First-principles data

La2Bi7O14 [P1]; r2SCAN+rVV10; hole effective mass at 3 degrees from the crystallographic a direction: 2.4 m0; effective hole mass at 4 degrees from the direction perpendicular to the a–c plane: 8.3 m0; effective hole mass along a direction tilted 10° from the c axis: 29 m0
Sn6PTe3S2 [C2/m]; r2SCAN+rVV10; bulk modulus B0: 54 GPa